Calculated properties

formula; case; method; remark; binding energy offset of the zirconium 3d5/2 photoemission peak from the substrate's own peak [eV]
hydroxylated monoclinic ZrO₂(1̄11) surface (4.5 bridging OH/nm²); "surface Zr atom (bonded to 6 O, and to N of the adsorbate; 1.2 Å below the adsorbate-free surface's top heavy atom) beside the adsorbed product of the step O-Zr(C5H5)(NMe2)2* + O3 → O-Zr(C5H5)(NMe2)(NMeCH2-OOOH)* (earlier: ZrCp(NMe2)3 binds at O-H and loses NMe2 as HNMe2), adsorbed at a surface density of 0.75 × 10¹⁴ per cm²"; PBEsol ΔSCF on r2SCAN+rVV10 geometries; "its lab check passed, but had no case like this; the product may have lower forms; less sure for a transition metal in a compound"; 0.18